GaNbO4 [I41md] | optPBE-vdW | calculated widest DOS gap near the Fermi level E_F 1.994 eV | calculated E_LUMO − E_HOMO 1.994 eV
Cs2RuO2Cl4 [I4/mmm], (100) surface, 3.6 Å film | HSE06 | surface energy per unit area 0.1 J/m²
Cu2HfS3 [P2_1/m] | HSE06 | 50th-percentile optical transition energy 5.168 eV
Ti5CN4 [I4/mmm] | TASK | electronic density of states near the Fermi level (within about 0.4 eV) 0.366 states/eV per atom
α-RuP4 [P21/c] | HSEsol | calculated bandgap energy 1.5 eV; vs lab value: band gap = 0.38 eV (r, CdP4 type, powder, 300 to 500 K, thermal gap, twice the resistivity activation energy, resistivity vs temperature)
RuIr3 [P4/mmm] | OFR2 | electronic density of states near the Fermi level (within about 0.4 eV) 0.925 states/eV per atom
SrPdSb [P6_3/mmc], neutral B_i, 24-atom cell, μ_i = μ_i(pure element) | LAK (remark: doubtful: it includes the strain energy of another functional's geometry) | defect formation enthalpy ΔH_f 1.4 eV
Cs2Ga2AsPO [Cm] | SevenNet-l3i5 (machine-learned potential) | E_form -0.8 eV/atom
Cd2ZnSe3 (11-20) [P3m1], 4.2 Å slab | PBEsol+D3 | ionisation energy 5.8 eV
titanium disilicide (TiSi2) [P3_212], Nb_Ti, 1 of 9 replaced | HSE06 | electronic density of states near the Fermi level (within about 0.4 eV) 0.296 states/eV per atom
SnTe5 (100) [P2/m], 21.9 Å slab | LDA | electronic density of states near the Fermi level (within about 0.2 eV) 0.673 states/eV per atom
Ga2GeS [I-42d] | r²SCAN | directionally averaged hole effective mass (harmonic mean) 0.261 m_0 | Hill shear modulus 38.11 GPa | modulus of elasticity (Hill average) 96.14 GPa | elastic constant C11 99.47 GPa | elastic constant C12 53.68 GPa | elastic constant C13 48.11 GPa
GeP, O substituting for P in a sheet, 1 in 18 | r²SCAN (remark: doubtful) | work function Φ 4.7 eV
Nb5Te4 [I4/m], Zn substituting for Nb (12-fold site), 1 in 25 | r²SCAN (remark: doubtful: the cells may differ in a second way, such as a distortion that only some of them made, so their differences needn't come from the stated change) | ⟨d⟩ from the doped site to its 12 NNs 2.846 Å
WCu4 [Pm], neutral O interstitial, 30-atom cell | vdW-DF-cx | electronic density of states near the Fermi level (within about 0.4 eV) 0.499 states/eV per atom
Cu2Al2Se2TeS [P1] | HSE12 | calculated bandgap energy 2.5 eV
La3AuZn2 [P4/mmm] | PBEsol | lowest Γ-point phonon frequency excluding acoustic modes (imaginary reported as negative) 52.98 cm-1
TaW4Mo (10-10) [P-3m1], 11.7 Å slab | r2SCAN+D3(BJ)-ATM+SOC | calculated bandgap energy 0.0 eV
La5In3 [C2/c] | optPBE-vdW | electronic density of states near the Fermi level (within about 0.4 eV) 1.245 states/eV per atom
Ca2Pt2Pd2P3 (100) [I-4m2], 6.1 Å slab | PBEsol | average nearest-neighbour interatomic distance 2.453 Å | film thickness (nucleus to nucleus) 4.385 Å | separation of the closest pair of atoms 2.229 Å
CuHg2BS4 [I-4], Zn_Hg (site 1 of 2), 1 of 8 replaced | r²SCAN | cell parameter a 5.467 Å | c 10.10 Å | ⟨d⟩ from the doped site to its 4 NNs 2.369 Å | per-atom volume change ΔV/V_0 -1.820 %
YPtNi [P31m], Pd_Ni (next to 6 Pt and 3 Y), 1 of 9 replaced | HSE06 | electronic density of states near the Fermi level (within about 0.4 eV) 0.392 states/eV per atom
BaMgIn3 [I-4m2], (100) surface, 9.5 Å film | r²SCAN | electronic density of states near the Fermi level (within about 0.2 eV) 0.425 states/eV per atom
Ti3Ir2Zn3 (10-10) [P-62m], 12.0 Å slab | PBEsol | electronic density of states near the Fermi level (within about 0.2 eV) 0.808 states/eV per atom
ZrAu2Ga (110) [Fm-3m], 4.6 Å slab | TASK | work function Φ 3.8 eV
Mn2Fe (100) [C2/m], 4.3 Å slab | MACE-MPA-0 (machine-learned potential) | surface energy per unit area 2.5 J/m²
RbBeF3 [P212121], (001) surface, 6.3 Å film | HSEsol | ionisation energy 8.8 eV
TiAl7 [P2/m], neutral Al_Ti, 32-atom host supercell | PBEsol | electronic density of states near the Fermi level (within about 0.4 eV) 0.457 states/eV per atom
TaNb3As2P2 [Cm], (010) surface, 5.1 Å film | PBEsol | calculated bandgap energy 0.0 eV
ScMnAsO [P4/nmm], neutral V_Mn, 32-atom host supercell | HSE06 (remark: doubtful) | total spin moment per cell 31.2 μB
Hf4Pt2NiPdGe4 [Cm] | PBEsol | E_form -0.9 eV/atom
ordered Ge2.5Si4.5C [Pm], neutral Si_Ge (next to 2 Ge and 2 Si), 32-atom host supercell | HSE06 | calculated E_LUMO − E_HOMO 0.102 eV